{"compound": "Cu2ZrS3", "system": "neutral antisite Cu on the S sublattice (next to 3 Cu and 1 Zr) in a sheet, 36-atom cell", "method": "HISS", "remark": "doubtful", "electron affinity (EA) [eV]": 4.15}
{"compound": "Sr2CaBN3", "space_group": "#123", "system": "(110) slab, 7.8 Å film", "method": "DFT-HSE06", "electron affinity (EA) [eV]": 1.41}
{"compound": "Ga3Al2Sb5", "space_group": "#5", "system": "(100) slab, 9.7 Å film", "method": "HISS", "electron affinity (EA) [eV]": 4.17}
{"compound": "LiAuC2", "space_group": "P-6m2", "system": "(11-20) surface, 13.1 Å film", "method": "DFT-HSE06", "electron affinity (EA) [eV]": 4.57}
{"compound": "Mg2Cd3S3Se2", "space_group": "#44", "system": "(100) slab, 6.2 Å film", "method": "DFT-PBEsol", "electron affinity (EA) [eV]": 3.93}
{"compound": "cubic barium fluoride", "system": "(110) slab, 6.5 Å film", "method": "r2SCAN+rVV10", "electron affinity (EA) [eV]": 0.43}
{"compound": "Cs2HfCl4Br2", "space_group": "#12", "system": "(110) slab, 12.7 Å film", "method": "DFT-r2SCAN", "electron affinity (EA) [eV]": 2.04}
{"compound": "CdZn4Se2Te3", "space_group": "#160", "system": "(11-20) slab, 6.3 Å film", "method": "DFT-HSE06", "electron affinity (EA) [eV]": 3.37}
{"compound": "Pb2SnSSe2", "space_group": "#44", "system": "(100) slab, 4.2 Å film", "method": "SCAN", "electron affinity (EA) [eV]": 3.30}
{"compound": "magnesium sesquicarbide", "space_group": "#12", "system": "(100) slab, 4.7 Å film", "method": "N12-SX", "electron affinity (EA) [eV]": 2.15}
{"compound": "Li2TeI6", "system": "freestanding sheet", "method": "DFT-r2SCAN", "electron affinity (EA) [eV]": 4.22}
{"compound": "Cu2ZnBr4", "space_group": "#121", "system": "(101) slab, 10.0 Å film", "method": "DFT-r2SCAN", "electron affinity (EA) [eV]": 3.51}
{"compound": "strontium molybdate", "space_group": "#63", "system": "(100) slab, 7.6 Å film", "method": "DFT-PBEsol", "electron affinity (EA) [eV]": 3.37}
{"compound": "SrPdF6", "space_group": "R-3m", "system": "(11-20) surface, 10.9 Å film", "method": "DFT-r2SCAN", "electron affinity (EA) [eV]": 6.74}
{"compound": "MgHg2Te3", "space_group": "#44", "system": "(010) slab, 13.8 Å film", "method": "LAK", "electron affinity (EA) [eV]": 4.23}
{"compound": "WMoSe2Te2", "space_group": "Cm", "system": "sheet, 2 layers", "method": "DFT (LDA)", "electron affinity (EA) [eV]": 4.08}
{"compound": "Ga3AlN2As2", "space_group": "#8", "system": "(010) slab, 5.3 Å film", "method": "DFT-r2SCAN", "electron affinity (EA) [eV]": 4.24}
{"compound": "Mg2Ta2O7", "space_group": "#2", "system": "(010) slab, 10.3 Å film", "method": "DFT-HSE06", "electron affinity (EA) [eV]": 2.02}
{"compound": "digallium pentatelluride", "space_group": "#36", "system": "freestanding sheet, 1 layer", "method": "HISS", "electron affinity (EA) [eV]": 3.81}
{"compound": "BeZnTe2", "space_group": "Pna21", "system": "(010) surface, 4.1 Å film", "method": "HLE17", "electron affinity (EA) [eV]": 3.62}
{"compound": "Tl2Cu2HfSe4", "space_group": "#12", "system": "(010) slab, 7.7 Å film", "method": "HISS+SOC", "electron affinity (EA) [eV]": 4.03}
{"compound": "Mg2Cd3S4Te", "space_group": "#160", "system": "(11-20) slab, 8.3 Å film", "method": "HISS", "electron affinity (EA) [eV]": 3.64}
{"compound": "LuYO4", "space_group": "#8", "system": "(010) slab, 9.1 Å film", "method": "DFT (LDA)", "electron affinity (EA) [eV]": 1.85}
{"compound": "InAl2NP2", "space_group": "#44", "system": "(100) slab, 7.5 Å film", "method": "HSE12s", "electron affinity (EA) [eV]": 3.62}
{"compound": "MgCdS2", "space_group": "#115", "system": "(100) slab, 10.2 Å film", "method": "HLE17", "electron affinity (EA) [eV]": 4.39}
{"compound": "scheelite yttrium lithium fluoride", "system": "(001) slab, 5.3 Å film", "method": "DFT-PBEsol", "electron affinity (EA) [eV]": 1.80}
{"compound": "MoBiF6", "space_group": "#148", "system": "(10-10) slab, 4.9 Å film", "method": "DFT-PBEsol", "electron affinity (EA) [eV]": 3.74}
{"compound": "RbCl3", "space_group": "#2", "system": "(100) slab, 11.0 Å film", "method": "DFT-PBEsol", "electron affinity (EA) [eV]": 4.55}
{"compound": "ZnBi2O4", "space_group": "#12", "system": "(010) slab, 8.5 Å film", "method": "PBEsol+D3(BJ)", "electron affinity (EA) [eV]": 3.17}
{"compound": "MgTiO3", "space_group": "P-1", "system": "(100) surface, 10.0 Å film", "method": "HISS", "electron affinity (EA) [eV]": 1.21}
{"compound": "MoReS4", "space_group": "#8", "system": "freestanding sheet, 2 layers", "method": "HSE03", "remark": "doubtful", "electron affinity (EA) [eV]": 4.37}
{"compound": "AsP3", "system": "Se on the As site in a sheet, 1 in 12", "method": "HSE12s", "remark": "doubtful", "electron affinity (EA) [eV]": 4.36}